With LAK with a full core hole on r²SCAN geometries, we obtain for an O atom (neighbours Ga at 1.82 Å (which has 4 O), Ga at 1.87 Å (5 O), Ga at 2.01 Å (5 O)) in amorphous InGaO_x (In/Ga = 1/5) (defect-free, quenched sample 2, 1 eV broadening, energy scale calibrated to ZnO's measured peak) (remark: not checked against measurements; a learned potential made the glass) an O K-edge σ_abs at peak 1 of 3 of 0.99 Mb, an O K-edge XANES peak height (absolute cross section, 2nd of 3 peaks) of 0.90 Mb and an O K-edge XANES peak cross-section (peak 3 of 3) of 0.37 Mb.
With r²SCAN with half a core hole, we obtain for an O atom (neighbours Zn at 2.09 Å (which has 4 O), In at 2.22 Å (5 O), In at 2.23 Å (5 O), In at 2.34 Å (7 O)) in a-InGaZnO (In:Ga:Zn = 2:1:2) (defect-free, quenched sample 5, 1 eV broadening, energy scale calibrated to ZnO's measured peak) (remark: not checked against measurements; a learned potential made the glass) an O K-edge σ_abs at peak 1 of 3 of 1.31 Mb, an O K-edge XANES peak height (absolute cross section, 2nd of 3 peaks) of 0.87 Mb and an O K-edge XANES peak cross-section (peak 3 of 3) of 0.71 Mb.
With r²SCAN with a full core hole, we obtain for an O atom (neighbours Ga at 1.87 Å (which has 5 O), Ga at 1.93 Å (5 O), Ga at 1.95 Å (5 O)) in amorphous GaZnO_x (Ga/Zn = 5/1) (defect-free, quenched sample 3, 1 eV broadening, energy scale calibrated to ZnO's measured peak) (remark: not checked against measurements; a learned potential made the glass) an O K-edge σ_abs at peak 1 of 2 of 1.30 Mb and an O K-edge XANES peak height (absolute cross section, 2nd of 2 peaks) of 0.70 Mb.
With r²SCAN with a full core hole, we obtain for an O atom (neighbours Zn at 1.98 Å (which has 4 O), Zn at 2.00 Å (4 O), Zn at 2.03 Å (4 O), Zn at 2.04 Å (4 O)) in amorphous GaZnO_x (Ga/Zn = 1/5) (defect-free, quenched sample 4, 1 eV broadening, energy scale calibrated to ZnO's measured peak) (remark: not checked against measurements; a learned potential made the glass) an O K-edge σ_abs at peak 1 of 4 of 1.34 Mb, an O K-edge XANES peak height (absolute cross section, 2nd of 4 peaks) of 0.90 Mb, an O K-edge XANES peak cross-section (peak 3 of 4) of 0.42 Mb and an oxygen K-edge X-ray absorption cross section at peak 4 of 4 of 0.41 Mb.
Calculations on an O atom (neighbours In at 2.04 Å (which has 4 O), In at 2.12 Å (5 O), In at 2.21 Å (6 O), In at 2.35 Å (6 O)) in amorphous In-Ga-Zn oxide (In:Ga:Zn = 2:1:1) (defect-free, quenched sample 6, 1 eV broadening, energy scale calibrated to ZnO's measured peak) with r²SCAN with a full core hole (remark: not checked against measurements; a learned potential made the glass) yield an O K-edge σ_abs at peak 1 of 2 of 0.84 Mb and an O K-edge XANES peak height (absolute cross section, 2nd of 2 peaks) of 0.99 Mb.
With LAK with a full core hole on r²SCAN geometries, we obtain for an O atom (of a hydroxyl; neighbours Ga at 1.89 Å (which has 4 O), In at 2.23 Å (6 O); H at 0.975 Å; 0.98 Å from the defect) at interstitial H (charge +1; as a hydroxyl; nearest metals Ga at 2.5 Å, In at 2.7 Å, In at 3.0 Å, Zn at 3.0 Å and Ga at 3.1 Å) in a-InGaZnO (In:Ga:Zn = 1:2:1) (1 eV broadening, energy scale calibrated to ZnO's measured peak) (remark: not checked against measurements; a learned potential made the glass) an O K-edge σ_abs at peak 1 of 3 of 1.53 Mb, an O K-edge XANES peak height (absolute cross section, 2nd of 3 peaks) of 1.17 Mb and an O K-edge XANES peak cross-section (peak 3 of 3) of 0.41 Mb.
With LAK with a full core hole on r²SCAN geometries, we obtain for an O atom (neighbours Zn at 2.04 Å (which has 4 O), In at 2.11 Å (6 O), In at 2.30 Å (6 O), In at 2.36 Å (6 O)) in a-InGaZnO (In:Ga:Zn = 5:1:6) (defect-free, quenched sample 7, 1 eV broadening, energy scale calibrated to ZnO's measured peak) (remark: not checked against measurements; a learned potential made the glass) an O K-edge σ_abs at peak 1 of 2 of 1.35 Mb and an O K-edge XANES peak height (absolute cross section, 2nd of 2 peaks) of 0.63 Mb.
Calculations on an O atom (neighbours Ga at 1.86 Å (which has 4 O), In at 2.06 Å (5 O), In at 2.21 Å (6 O)) in amorphous InGaZnO4 (a-InGaZnO4) (defect-free, quenched sample 8, rearranged to a lower form, 1 eV broadening, energy scale calibrated to ZnO's measured peak) with r²SCAN with a full core hole (remark: not checked against measurements; a learned potential made the glass) yield an O K-edge σ_abs at peak 1 of 3 of 0.86 Mb, an O K-edge XANES peak height (absolute cross section, 2nd of 3 peaks) of 1.15 Mb and an O K-edge XANES peak cross-section (peak 3 of 3) of 0.48 Mb.
With r²SCAN with half a core hole, we obtain for an O atom (neighbours Ga at 1.80 Å (which has 4 O), Zn at 2.02 Å (5 O), In at 2.05 Å (5 O)) in a-InGaZnO (In:Ga:Zn = 4:2:3) (defect-free, quenched sample 5, 1 eV broadening, energy scale calibrated to ZnO's measured peak) (remark: not checked against measurements; a learned potential made the glass) an O K-edge σ_abs at peak 1 of 5 of 0.68 Mb, an O K-edge XANES peak height (absolute cross section, 2nd of 5 peaks) of 0.68 Mb, an O K-edge XANES peak cross-section (peak 3 of 5) of 0.93 Mb, an oxygen K-edge X-ray absorption cross section at peak 4 of 5 of 0.90 Mb and an oxygen K-edge X-ray absorption cross section at peak 5 of 5 of 0.46 Mb.
Calculations on an O atom (neighbours Ga at 1.90 Å (which has 5 O), Zn at 1.99 Å (5 O), In at 2.10 Å (6 O); 2.47 Å from the defect) at an O vacancy (charge 0; the missing O was bonded to 1 In and 2 Ga; nearest metals Ga at 1.5 Å, Ga at 1.7 Å, In at 2.7 Å, Ga at 3.3 Å and Zn at 3.6 Å) in a-InGaZnO (In:Ga:Zn = 3:2:1) (1 eV broadening, energy scale calibrated to ZnO's measured peak) with LAK with a full core hole on r²SCAN geometries (remark: not checked against measurements; a learned potential made the glass) yield an O K-edge σ_abs at peak 1 of 2 of 1.14 Mb and an O K-edge XANES peak height (absolute cross section, 2nd of 2 peaks) of 0.71 Mb.
Calculations on an O atom (neighbours In at 2.07 Å (which has 5 O), In at 2.09 Å (6 O), In at 2.09 Å (6 O)) in amorphous InGaO_x (In/Ga = 1/1) (defect-free, quenched sample 8, 1 eV broadening, energy scale calibrated to ZnO's measured peak) with LAK with a full core hole on r²SCAN geometries (remark: not checked against measurements; a learned potential made the glass) yield an O K-edge σ_abs at peak 1 of 2 of 0.99 Mb and an O K-edge XANES peak height (absolute cross section, 2nd of 2 peaks) of 0.71 Mb.
With LAK with a full core hole on r²SCAN geometries, we obtain for an O atom (neighbours Ga at 1.92 Å (which has 5 O), Zn at 1.97 Å (5 O), Zn at 1.98 Å (4 O), Zn at 2.08 Å (4 O)) in a-InGaZnO (In:Ga:Zn = 1:3:6) (defect-free, quenched sample 5, 1 eV broadening, energy scale calibrated to ZnO's measured peak) (remark: not checked against measurements; a learned potential made the glass) an O K-edge σ_abs at peak 1 of 3 of 1.06 Mb, an O K-edge XANES peak height (absolute cross section, 2nd of 3 peaks) of 1.00 Mb and an O K-edge XANES peak cross-section (peak 3 of 3) of 0.70 Mb.
With r²SCAN with a full core hole, we obtain for an O atom (neighbours Zn at 1.95 Å (which has 4 O), Zn at 2.00 Å (4 O), In at 2.06 Å (6 O), In at 2.31 Å (5 O)) in amorphous In-Zn oxide (In:Zn = 1:2) (defect-free, quenched sample 1, 1 eV broadening, energy scale calibrated to ZnO's measured peak) (remark: not checked against measurements; a learned potential made the glass) an O K-edge σ_abs at peak 1 of 2 of 0.72 Mb and an O K-edge XANES peak height (absolute cross section, 2nd of 2 peaks) of 1.00 Mb.
Calculations on an O atom (neighbours Ga at 1.86 Å (which has 4 O), In at 2.07 Å (6 O), In at 2.09 Å (5 O)) in a-InGaZnO (In:Ga:Zn = 1:1:2) (defect-free, quenched sample 8, 1 eV broadening, energy scale calibrated to ZnO's measured peak) with r²SCAN with half a core hole (remark: not checked against measurements; a learned potential made the glass) yield an O K-edge σ_abs at peak 1 of 3 of 1.22 Mb, an O K-edge XANES peak height (absolute cross section, 2nd of 3 peaks) of 0.88 Mb and an O K-edge XANES peak cross-section (peak 3 of 3) of 0.79 Mb.
Calculations on an O atom (neighbours In at 2.12 Å (which has 5 O), In at 2.15 Å (6 O), In at 2.39 Å (6 O), In at 2.40 Å (6 O)) in amorphous InZnO_x (In/Zn = 2/1) (defect-free, quenched sample 2, 1 eV broadening, energy scale calibrated to ZnO's measured peak) with LAK with a full core hole on r²SCAN geometries (remark: not checked against measurements; a learned potential made the glass) yield an O K-edge σ_abs at peak 1 of 3 of 1.49 Mb, an O K-edge XANES peak height (absolute cross section, 2nd of 3 peaks) of 0.63 Mb and an O K-edge XANES peak cross-section (peak 3 of 3) of 0.61 Mb.
Calculations on an O atom (neighbours Ga at 1.91 Å (which has 5 O), Zn at 2.07 Å (4 O), Zn at 2.08 Å (5 O), In at 2.31 Å (6 O), In at 2.43 Å (6 O)) in a-InGaZnO (In:Ga:Zn = 2:1:3) (defect-free, quenched sample 6, rearranged to a lower form, 1 eV broadening, energy scale calibrated to ZnO's measured peak) with r²SCAN with a full core hole (remark: not checked against measurements; a learned potential made the glass) yield an O K-edge σ_abs at peak 1 of 4 of 0.85 Mb, an O K-edge XANES peak height (absolute cross section, 2nd of 4 peaks) of 0.77 Mb, an O K-edge XANES peak cross-section (peak 3 of 4) of 0.79 Mb and an oxygen K-edge X-ray absorption cross section at peak 4 of 4 of 0.76 Mb.
With LAK with a full core hole on r²SCAN geometries, we obtain for an O atom (neighbours Ga at 1.75 Å (which has 3 O), Zn at 1.89 Å (4 O), Zn at 1.91 Å (4 O); 3.47 Å from the defect) at an O vacancy (charge +2; the missing O was bonded to 2 Ga and 1 Zn; nearest metals Zn at 2.0 Å, Ga at 2.2 Å, Ga at 2.9 Å, Zn at 3.3 Å and Ga at 3.5 Å) in amorphous Ga-Zn oxide (Ga:Zn = 1:1) (1 eV broadening, energy scale calibrated to ZnO's measured peak) (remark: not checked against measurements; a learned potential made the glass) an O K-edge σ_abs at peak 1 of 4 of 0.37 Mb, an O K-edge XANES peak height (absolute cross section, 2nd of 4 peaks) of 1.21 Mb, an O K-edge XANES peak cross-section (peak 3 of 4) of 0.75 Mb and an oxygen K-edge X-ray absorption cross section at peak 4 of 4 of 0.49 Mb.
With r²SCAN with a full core hole, we obtain for an O atom (neighbours Ga at 1.86 Å (which has 4 O), Ga at 1.87 Å (4 O), Ga at 1.89 Å (5 O)) in amorphous GaZnO_x (Ga/Zn = 2/1) (defect-free, quenched sample 5, 1 eV broadening, energy scale calibrated to ZnO's measured peak) (remark: not checked against measurements; a learned potential made the glass) an O K-edge σ_abs at peak 1 of 2 of 1.09 Mb and an O K-edge XANES peak height (absolute cross section, 2nd of 2 peaks) of 1.07 Mb.
Calculations on an O atom (neighbours Ga at 1.77 Å (which has 4 O), In at 2.01 Å (5 O)) in amorphous InGaO_x (In/Ga = 1/2) (defect-free, quenched sample 4, 1 eV broadening, energy scale calibrated to ZnO's measured peak) with r²SCAN with a full core hole (remark: not checked against measurements; a learned potential made the glass) yield an O K-edge σ_abs at peak 1 of 3 of 0.75 Mb, an O K-edge XANES peak height (absolute cross section, 2nd of 3 peaks) of 0.83 Mb and an O K-edge XANES peak cross-section (peak 3 of 3) of 0.48 Mb.